Crystal & Case & Method & Remark & Result \\
\hline
bare wurtzite ZnO(10-10) & reaction Zn* + 2 HCl(g) + en(g) → Zn vacancy holding 2 H + ZnCl2(en)(g) (en = ethylenediamine) at a top Zn atom (originally bonded to 3 O), 1.34 nm² cell & r2SCAN+rVV10 & not checked against measurements & energy of the overall reaction per atom removed -2.92 eV \\
non-crystalline InGaZnO$_{4}$ formed by cooling at 270 kelvin per picosecond & Ga atom (bonded to 4 O; 3.80 Å from the defect) at an O vacancy (charge 0; the missing O was bonded to 2 In, 1 Ga and 1 Zn; nearest metals Ga at 1.6 Å, In at 1.9 Å, Zn at 2.0 Å, In at 2.3 Å and In at 3.6 Å) & DFT (r2SCAN) & such values missed their lab check; a learned potential made the glass & ⁷¹Ga quadrupole coupling constant (C_Q) 12.2 MHz; quadrupole asymmetry parameter η 0.75 \\